* ZnCd$_{7}$SeTe$_{7}$ [Pmm2]: r²SCAN mean electron mass 0.09 m_e
* Ge$_{3}$C$_{5}$ [Cm]: TPSS mean electron mass 0.46 m_e
* WMo$_{4}$Se$_{10}$ [Cm], freestanding sheet, 2 ML: HSE06+D3(BJ) mean electron mass 0.44 m_e
* Ca$_{4}$Cu$_{3}$AgTe$_{4}$F$_{4}$ [I$\bar{4}$2m]: LAK (remark: doubtful) mean electron mass 0.29 m_e
* Pb4Sn2Te5Se [C2/m]: WC (remark: doubtful) mean electron mass 0.12 m_e
* Tl2PdClBr3 [Amm2]: r²SCAN mean electron mass 0.75 m_e
* Al2BPAs2 [P3m1]: LDA mean electron mass 0.17 m_e
* Cs$_{3}$Na$_{3}$As$_{2}$ [R$\bar{3}$m]: r²SCAN-L mean electron mass 0.17 m_e